compound & system & theory & remark & result \\
\hline
reaction Ru(CH3NC(CH3)NCH2)(Me-amd)(CO)2* → Ru(Me-amd)(CO)2* + CH3NC(CH3)NCH2* on Ru(0001) & Me-amd: N,N'-dimethylacetamidinate & harmonic transition-state theory on r2SCAN+rVV10//rev-vdW-DF2 & the same calculation in rev-vdW-DF2 missed its lab check on barriers; the barrier may be far too high, as the path may not begin at the reactant's lowest pose; no saddle, as the path falls straight to the products & log10 of the forward rate constant in s⁻¹ at 200 °C 9.8; log10 of the forward rate constant in s⁻¹ at 300 °C 10.3; log10 of the forward rate constant in s⁻¹ at 400 °C 10.7; log10 of the backward rate constant in site⁻¹ s⁻¹ at 300 °C and unit coverages 4.1 \\
MoO2Br2* + Si* → MoO2Br* + SiBr* on Mo(110) (10.7 Si/nm² precoverage) & 1.12 nm² cell & harmonic transition-state theory on rev-vdW-DF2 & this method missed its lab check on clean surfaces' barriers; an adsorbed state may be short-lived; the surface itself rearranges; only an estimate, as no saddle converged; may be too fast, as any rise to the separated fragments isn't counted & log₁₀(k_1/s⁻¹), forward step, per site with θ = 1 for each adsorbed reactant, T = 200 °C 8.0; log₁₀(k_1/s⁻¹), forward step, per site with θ = 1 for each adsorbed reactant, T = 300 °C 8.7; log₁₀(k_1/s⁻¹), forward step, per site with θ = 1 for each adsorbed reactant, T = 400 °C 9.1 \\